DFT results

compound  case  theory  remark  stable charge state at the VBM of amorphous ZrO$_2$ [e]  charge state of lowest formation energy at the conduction band minimum of amorphous ZrO$_2$ [e]
oxygen vacancy (V_O) close to the interface between amorphous ZrO$_2$ and amorphous Al$_2$O$_3$  d$_{int}$ = 0.1 Å (in a-Al$_2$O$_3$, from interface #1)  DFT (r2SCAN)  one site in one model; shallow levels aren't counted; includes a wider rearrangement of the stack; a lower structure may be missing  2  0.00